PBEsol predicts that Ca2F3Br (space group R3m) has a cell volume per atom of 17.5 Å3/atom.

PET-OMat-S (machine-learned potential) gives PbCdTe2(11-20) surface (space group R-3m) (6.6 Å thick film) a specific surface energy of 0.30 J/m2.

LDA gives MgInAl2Si2(100) surface (space group Pmn21) (6.0 Å thick film) a mean density of states in a window of roughly ±0.2 eV centred on EF of 0.253 states/eV per atom.

PBEsol predicts that In4Bi3P (space group I4mm) has a crystallographic density Dx of 8.395 g/cm^3, a mean nearest-neighbor separation of 2.865 Å, a unit cell dimension a of 6.751 Å, a unit-cell edge length c of 9.698 Å, a Bi–neighbour distance averaged over the 4 closest atoms of 3.074 Å and a P–neighbour distance averaged over the 4 closest atoms of 2.740 Å.

PBEsol predicts that SiC(10-10) surface (space group P63/mmc) (9.9 Å thick film) has a mean density of states in a window of roughly ±0.2 eV centred on EF of 0.407 states/eV per atom.

SevenNet-0 (machine-learned potential) predicts that substitutional hydrogen on the oxygen site (H(O)) (site 3 of 3) in TiO2 (space group C2221) (substituted fraction x = 1/24) has a substitution energy of 4.93 eV.

optB88-vdW predicts that the (11-20) surface of MoP (space group P-6m2) (6.4 Å film) has a vacuum work function of 4.76 eV.

HSE06@PBE gives SrZrO2(11-20) surface (space group R3m) (7.3 Å thick film) (remark: doubtful: the step to a band edge, which was taken from another method's bands, may not hold here) a calculated band-gap energy of 0.24 eV.